According to r2SCAN on r2SCAN+rVV10 geometries, a surface Ni atom (bonded to 4 Si, and to Cl of the adsorbate; 0.1 Å above the adsorbate-free surface's top heavy atom) beside reacted SiCl4 (split into Cl3Si (on Ni and Si) and Cl (on Si)) on bare Pnma-NiSi(010) (shortest cell edge along b) (coverage 0.89 per nm²) (remark: the thin slab distorts; the surface is metastable, as it has a lower form; other products may be lower) has a Q_Bader of Ni (ground state) of -0.37 e and a Bader atomic charge q(Ni) in the core-hole final state, hole charge counted of 0.02 e.
According to r2SCAN on r2SCAN+rVV10 geometries, a surface Ni atom (bonded to H, 6 Al and 4 Ni, and to Si of the adsorbate; level with the adsorbate-free surface's top heavy atom; one of 2 alike) beside intact adsorbed SiH2(NMe2)2 on clean NiAl(110) surface (coverage 1.08 per nm²) has a Q_Bader of Ni (ground state) of -1.37 e and a Bader atomic charge q(Ni) in the core-hole final state, hole charge counted of -0.60 e.